compound & symmetry & theory & result \\
\hline
Sb₂O₅ (antimony pentoxide) & C2/c & r2SCAN meta-GGA & mean phonon frequency (Sb) 233 cm-1; mean phonon frequency (O) 474 cm-1 \\
Ca₂Ge₂O₁₀TiZr & P-1 & r2SCAN meta-GGA & mean phonon frequency (Ca) 194 cm-1; mean phonon frequency (Zr) 223 cm-1; mean phonon frequency (Ti) 305 cm-1; mean phonon frequency (Ge) 300 cm-1; mean phonon frequency (O) 445 cm-1 \\
O₃SrV & I4/mcm & r2SCAN+U & mean phonon frequency (Sr) 131 cm-1; mean phonon frequency (V) 305 cm-1; mean phonon frequency (O) 389 cm-1 \\
AlGaO₃ & Pna2₁ & r2SCAN meta-GGA & mean phonon frequency (Ga) 254 cm-1; mean phonon frequency (Al) 408 cm-1; mean phonon frequency (O) 510 cm-1 \\
half-Heusler RuSbV & - & r2SCAN meta-GGA & mean phonon frequency (V) 221 cm-1; mean phonon frequency (Ru) 192 cm-1; mean phonon frequency (Sb) 162 cm-1 \\
Ag₂CdSe₂SnTe₂ & Fmm2 & r2SCAN+rVV10 & mean phonon frequency (Ag) 77 cm-1; mean phonon frequency (Cd) 90 cm-1; mean phonon frequency (Sn) 132 cm-1; mean phonon frequency (Te) 107 cm-1; mean phonon frequency (Se) 141 cm-1 \\
cadmium tin phosphide chalcopyrite & - & r2SCAN+rVV10 & mean phonon frequency (Cd) 99 cm-1; mean phonon frequency (Sn) 136 cm-1; mean phonon frequency (P) 286 cm-1 \\
cubic barium disilicide & - & r2SCAN meta-GGA & mean phonon frequency (Ba) 84 cm-1; mean phonon frequency (Si) 246 cm-1 \\
CrO₆PrTe & P-31c & r2SCAN+U & mean phonon frequency (Pr) 123 cm-1; mean phonon frequency (Cr) 328 cm-1; mean phonon frequency (Te) 260 cm-1; mean phonon frequency (O) 461 cm-1 \\
Al₂BiSb & I-42d & r2SCAN+rVV10 & mean phonon frequency (Al) 270 cm-1; mean phonon frequency (Bi) 83 cm-1; mean phonon frequency (Sb) 118 cm-1 \\
rock salt tin arsenide & - & r2SCAN meta-GGA & mean phonon frequency (Sn) 94 cm-1; mean phonon frequency (As) 125 cm-1 \\
CuNd₂O₁₄S₂Te₂ & P-1 & r2SCAN meta-GGA & mean phonon frequency (Nd) 138 cm-1; mean phonon frequency (Cu) 205 cm-1; mean phonon frequency (Te) 183 cm-1; mean phonon frequency (S) 680 cm-1; mean phonon frequency (O) 471 cm-1 \\
YB₄ (yttrium tetraboride) & P4/mbm & r2SCAN meta-GGA & mean phonon frequency (Y) 160 cm-1; mean phonon frequency (B) 668 cm-1 \\
BHf₅N₄ & I4/m & r2SCAN meta-GGA & mean phonon frequency (Hf) 143 cm-1; mean phonon frequency (B) 661 cm-1; mean phonon frequency (N) 477 cm-1 \\
N₂SZr₂ & P6₃/mmc & r2SCAN meta-GGA & mean phonon frequency (Zr) 213 cm-1; mean phonon frequency (N) 535 cm-1; mean phonon frequency (S) 252 cm-1 \\
PtO2(O2) & C2/m & r2SCAN+rVV10 & mean phonon frequency (Pt) 204 cm-1; mean phonon frequency (O) 439 cm-1 \\
IrO₈RhSr₂ & P-1 & r2SCAN meta-GGA & mean phonon frequency 345 cm-1; Debye temperature of the mean phonon frequency 663 K; widest phonon gap 51 cm-1; zero point energy 64.2 meV/atom; isochoric specific heat at 298 K 0.386 J/(g K) \\
Ag₂AlCr₂S₆ & C2/m & r2SCAN meta-GGA & mean phonon frequency 229 cm-1; Debye temperature of the mean phonon frequency 438 K; widest phonon gap 0 cm-1; zero point energy 42.5 meV/atom; isochoric specific heat at 298 K 0.451 J/(g K) \\
CaO₆PtSr₂ & P2₁/c & r2SCAN meta-GGA & mean phonon frequency (Sr) 118 cm-1; mean phonon frequency (Ca) 256 cm-1; mean phonon frequency (Pt) 202 cm-1; mean phonon frequency (O) 387 cm-1 \\
CSb₃Zr₅ & P6₃/mcm & r2SCAN meta-GGA & mean phonon frequency (Zr) 161 cm-1; mean phonon frequency (C) 447 cm-1; mean phonon frequency (Sb) 140 cm-1 \\
GaPtU & P-62m & r2SCAN meta-GGA & mean phonon frequency (U) 92 cm-1; mean phonon frequency (Pt) 93 cm-1; mean phonon frequency (Ga) 151 cm-1 \\
MnO₆Si₂Zn & C2/c & r2SCAN+U & mean phonon frequency (Zn) 189 cm-1; mean phonon frequency (Mn) 191 cm-1; mean phonon frequency (Si) 588 cm-1; mean phonon frequency (O) 506 cm-1 \\
C₁₈H₂₀CoN₄O₆ & P-1 & r2SCAN+rVV10 & mean phonon frequency (N) 763 cm-1; mean phonon frequency (H) 1672 cm-1; mean phonon frequency (Co) 207 cm-1; mean phonon frequency (C) 874 cm-1; mean phonon frequency (O) 462 cm-1 \\
Se₈Sn₃Te & R-3m & r2SCAN+rVV10 & mean phonon frequency 131 cm-1; Debye temperature of the mean phonon frequency 250 K; widest phonon gap 0 cm-1; zero point energy 24.3 meV/atom; isochoric specific heat at 298 K 0.258 J/(g K) \\